Crystal, Space group, Method, Enthalpy of formation [eV per atom]
K2AlGaSe4, C2, HSE06, -1.17